Computed values

| Compound | Symmetry | Method | L* value | a* | CIE b* | CIELAB chroma |
|---|---|---|---|---|---|---|
| TiV5Mn4 | P4/mmm, #123 | r2SCAN meta-GGA | 75 | 1 | -2 | 2 |
| Y2IrPtIn4 | Amm2, #38 | r2SCAN meta-GGA | 77 | 1 | 2 | 2 |
| Mg6Pt5Au | Cmmm, #65 | r2SCAN meta-GGA | 83 | -1 | 2 | 2 |
| Hf3Ru2Pt | P4/mmm, #123 | r2SCAN meta-GGA | 73 | 5 | 5 | 7 |
| WMnRh2 | P4/mmm, #123 | r2SCAN meta-GGA | 84 | -1 | 1 | 1 |
| Ca4Cu3Si | Pmm2 | r2SCAN meta-GGA | 77 | -2 | 8 | 9 |
| SrZrNbIr2 | I-4m2, #119 | r2SCAN meta-GGA | 70 | 1 | -3 | 3 |
| Sr2ZrNbO6 | Fm-3m, #225 | r2SCAN meta-GGA | 25 | -10 | -12 | 16 |
| Sr2CaGaO | P4/mmm, #123 | r2SCAN+rVV10 | 67 | -1 | 1 | 2 |
| ZrRuIrIn | F-43m, #216 | r2SCAN meta-GGA | 74 | 9 | 0.00 | 9 |
| TaRu2Pd | P4/mmm, #123 | r2SCAN meta-GGA | 83 | -1 | -1 | 2 |
| SrPd2Au10 | Fmmm, #69 | r2SCAN meta-GGA | 79 | 1 | 6 | 6 |
| Ti2Rh5Ir | Pbam | r2SCAN meta-GGA | 84 | 3 | -4 | 5 |
| Sc4Zn | I4/mmm | r2SCAN meta-GGA | 73 | 1 | 1 | 1 |
| Ca4Cu3Ag | Pmm2, #25 | r2SCAN meta-GGA | 86 | -5 | 9 | 10 |
| BaRh2Bi2 | Fddd, #70 | r2SCAN+rVV10 | 72 | 2 | 7 | 7 |